According to PET-OMAD-S (machine-learned potential), the Ca<sub>2</sub>N(11-20) surface in R-3m, #166 (slab thickness = 5.3 Å) has a surface energy of 0.82 J m⁻².

At the PET-OMAD-S (machine-learned potential) level, the (11-20) surface of Si2CGe in P3m1 (6.9 Å film) shows a surface energy of 0.61 J m⁻².

At the PBE level, the TaNb<sub>3</sub>O<sub>8</sub>(010) surface in Cmmm, #65 (slab thickness = 7.0 Å) shows a surface energy of 0.86 J m⁻².

According to PBE, the (010) surface of TiNbGe2 in Cmmm (9.4 Å film) (remark: doubtful: it includes the strain energy of another functional's geometry) has a surface energy of 1.00 J m⁻².